Simulation summary

We ran SCAN on pyrochlore Ta₂Sn₂O₇ (remark: doubtful: it includes the strain energy of another functional's geometry) and found that its E_f is -2.37 eV/atom.
When the hexagonal GaInO₃ (101̄0) surface (slab thickness = 11.4 Å) is calculated with HSE06@PBE, the calculated energy band gap is 2.77 eV. In experiments on bulk GaInO3 (β-Ga2O3 type, C2/m), the band gap is 3.3 eV (approximate).
When a sheet of HfSnS2Se2 (Cm) (1 layer) is calculated with DFT (PBEsol) (remark: doubtful: it includes the strain energy of another functional's geometry), the E_f is -0.86 eV/atom.
We ran DFT (PBEsol) on the pyrite-type PdSb₂ (001) surface (slab thickness = 6.5 Å) and found that its average nearest-neighbour interatomic distance is 2.561 Å, its vertical distance between the film's topmost and bottommost nuclei is 4.373 Å and its minimum interatomic distance is 2.557 Å.
We ran DFT (PBEsol) on substitutional Ga on the Si site (Ga_Si) in willemite-II Si₃N₄ (I4̄3d) (on 1 of 12 sublattice sites) (remark: doubtful) and found that its M_tot per cell is 0.004 μ_B and its highest spin magnetic moment among all atomic sites is 0.000 μ_B.
When the neutral Hf vacancy (V_Hf) in TaHfSe₄ (P3̄m1) (periodic cell with 24 atoms) is calculated with optB88-vdW, the electronic DOS in a window of about ±0.4 eV centered on the Fermi energy is 0.626 states/eV per atom.
When Sb substituting for Ge (site 5 of 5) in GeC (Cm) (1 in 15) is calculated with r2SCAN+rVV10 (remark: doubtful), the M_tot per cell is 0.138 μ_B and the highest spin magnetic moment among all atomic sites is 0.008 μ_B.
When RuMoRbAs₂ (I4̄m2) is calculated with DFT (PBE), the cell length a is 3.892 Å, the c-axis length is 15.50 Å, the D_calc is 6.116 g cm⁻³, the average nearest-neighbour interatomic distance is 2.743 Å and the minimum interatomic distance is 2.541 Å.